Calculations on PrSn2 [Cmmm] with r2SCAN+rVV10 yield a calculated density of 7.46 g/cc, a formation energy ΔE_cp relative to the most competing phases of -1 meV/atom and a density of states at the Fermi level of 0.43 per eV per atom.
Calculations on ordered Hg0.25Cd0.75Se [P-43m, no. 215] with GW (G0W0@HSE06) yield a theoretical band gap E_g of 1.4 eV.
Calculations on Ca2Mn3O9Y [Pnma, no. 62] with r2SCAN+U (remark: the magnetic order is undecided) yield a largest atom-resolved magnetic moment of 3.02 μB, a μ_0M of 0.73 T, an absolute value of the spin polarization at E_F of 100 % and an E(lowest non-FM order) − E(FM) of 3 meV per magnetic atom.
With r²SCAN, we obtain for a (111) slab of AsNiZr2 [P21/m, no. 11] (spin polarization neglected) a work function Φ of 3.8 eV.
With r²SCAN, we obtain for a (01-12) slab of CrFeO3 [R3c, no. 161] (remark: may be polar) a γ_surf of 1.5 J/m2.
With r²SCAN, we obtain for a (20-1) slab of Ca4I5P [C2/m, no. 12] a γ_surf of 0.2 J/m2.
Calculations on a (01-12) slab of Fe2Ge [P-3m1, no. 164] with r²SCAN yield a γ_surf of 1.1 J/m2.
Calculations on FeNbTe2 [P21/c, no. 14] with r2SCAN+rVV10 yield a formation enthalpy of -0.4 eV atom⁻¹.
With r²SCAN, we obtain for Ge2NiSc3 [Pnma, no. 62] a formation enthalpy of -0.8 eV atom⁻¹.
With r2SCAN+U, we obtain for Cu2FeO4 [Imma] a calculated density of 5.72 g/cc and a formation energy ΔE_cp relative to the most competing phases of 110 meV/atom.
Calculations on O6TiV2 [P42/mnm, no. 136] with HSE yield a largest atom-resolved magnetic moment of 0.81 μB, a μ_0M of 0.26 T and an E(lowest non-FM order) − E(FM) of 1 meV per magnetic atom.
With derived from the RPA on the volume (on r2SCAN's orbitals), we obtain for FeB-type HfSi a ρ_RPA of 10.17 g/cc. Experiment gives it a density of 10.27 g/cm³ (FeB type).
With r²SCAN, we obtain for CoGe4Mn3Pr2 [P-4m2, no. 115] a calculated density of 7.12 g/cc, a formation energy ΔE_cp relative to the most competing phases of 5 meV/atom and a density of states at the Fermi level of 0.31 per eV per atom.
With r2SCAN+rVV10, we obtain for LiIO4·3H2O [P63mc] a modulus of rigidity of 16 GPa and a Young's modulus of elasticity of 41 GPa.
Calculations on MnO3Sb [Pnma, no. 62] with HSE yield a lowering of the HSE06 energy gap when all spins are set parallel of 0.21 eV and a HSE06 band gap in the ferromagnetic state of 2.34 eV.
With r²SCAN, we obtain for a (311) slab of rock-salt MnTe [Fm-3m, no. 225] (remark: perhaps lowered by a distortion) a γ_surf of 0.4 J/m2.
With r2SCAN+rVV10, we obtain for MnTi3Se6 [R-3] a largest atom-resolved magnetic moment of 4.12 μB, a μ_0M of 0.17 T and an E(lowest non-FM order) − E(FM) of 8 meV per magnetic atom.
With HSE, we obtain for inverse perovskite AuORb3 a theoretical band gap E_g of 1.0 eV.
With r²SCAN, we obtain for Al4FeRh3 [Im-3m, no. 229] a calculated density of 7.67 g/cc, a formation energy ΔE_cp relative to the most competing phases of 25 meV/atom, a cohesive energy E_c of 5.33 eV atom⁻¹ and a density of states at the Fermi level of 0.23 per eV per atom.
With r²SCAN, we obtain for scheelite GeHfO4 a formation enthalpy of -2.8 eV atom⁻¹.
Calculations on CFKO3Rb2 [C2, no. 5] with r²SCAN yield a modulus of rigidity of 13 GPa and a Young's modulus of elasticity of 34 GPa.
With r²SCAN, we obtain for NPdV2 [P63/mmc, no. 194] a modulus of rigidity of 103 GPa and a Young's modulus of elasticity of 269 GPa.
Calculations on a (001) slab of Cs2GaLi3O4 [Ibam, no. 72] with r²SCAN (remark: may be polar) yield a γ_surf of 1.5 J/m2.
Calculations on orthorhombic Sb2Se3 [Pnma, no. 62] with diffusion Monte Carlo on cohesion (with LDA's fixed nodes, against r2SCAN+rVV10) yield a DMC correction to the cohesive energy of -0.20 eV atom⁻¹.